Calculated properties

Cd5Te4S (space group Imm2), (010) surface by r2SCAN+rVV10 => surface energy γ 0.37 J/m2
rhombohedral scandium bismuth selenide (Sc₄Bi₃Se) (space group #166), (011̄5) surface by r²SCAN => surface energy γ 0.59 J/m2
trigonal ErCrTeO₆ (space group #163), (0001) surface by r2SCAN+U => surface energy γ 1.50 J/m2
orthorhombic Ho-Mg compound Ho₂Mg (space group #63), (010) surface by r2SCAN+rVV10 => surface energy γ 1.08 J/m2
orthorhombic Ba₂Si₅N₈ (space group #31), (112) surface by r²SCAN (remark: may be polar) => surface energy γ 1.91 J/m2
Ni3Cu (space group Pm-3m), (100) surface by r²SCAN => surface energy γ 2.32 J/m2
Ca4Al2Si2O11 (space group R-3c), (0001) surface by r²SCAN => surface energy γ 1.15 J/m2
ScMn6Ge6 (space group P6/mmm), (10-11) surface by r²SCAN => surface energy γ 1.47 J/m2
trigonal calcium cadmium antimonide (CaCd₂Sb₂) (space group #164), (101̄2) surface by r²SCAN => surface energy γ 0.50 J/m2
orthorhombic cerium vanadium oxide (CeV₂O₅) (space group #55), (021) surface by r²SCAN => surface energy γ 1.28 J/m2
cubic Mn-Fe compound MnFe₃ (space group #223), (310) surface by r²SCAN => surface energy γ 2.52 J/m2
orthorhombic scandium titanium nitride (ScTi₂N₂) (space group #71), (105) surface by r²SCAN => surface energy γ 1.84 J/m2
cubic pyrochlore calcium pyroniobate, (100) surface by r²SCAN => surface energy γ 1.40 J/m2
K2NiF4-type CaNdAlO₄ (space group #107), (100) surface by r2SCAN+rVV10 => surface energy γ 1.70 J/m2
Al2GeTe (space group P-4m2), (001) surface by r²SCAN => surface energy γ 0.75 J/m2
monoclinic calcium yttrium niobium oxide (Ca₂YNbO₆) (space group #14), (101̄) surface by r²SCAN => surface energy γ 1.17 J/m2
orthorhombic Zr₃GeSi (space group #65), (130) surface by r²SCAN => surface energy γ 2.17 J/m2
BaPd2Sb2 (space group P4/nmm), (201) surface by r²SCAN => surface energy γ 0.71 J/m2
monoclinic Cu₂Al₂TeSe₃ (space group #5), (101) surface by r²SCAN => surface energy γ 0.47 J/m2
Mg2CdZn2S5 (space group I-4m2), (101) surface by r²SCAN => surface energy γ 0.66 J/m2
AsTe (space group Fm-3m), (311) surface by r2SCAN+rVV10 => surface energy γ 0.46 J/m2
hexagonal zinc selenide (space group #186), (213̄0) surface by r²SCAN => surface energy γ 0.48 J/m2 [lab value: ZnSe (F-43m): surface energy = 0.6 J/m² ((110) face, fracture energy, fracture experiments)]
monoclinic NdBr₂Cl (space group #6), (101̄) surface by r2SCAN+rVV10 => surface energy γ 0.24 J/m2
Cs3ReO4 (space group I-42m), (101) surface by r2SCAN+rVV10 (remark: perhaps lowered by a distortion) => surface energy γ 0.35 J/m2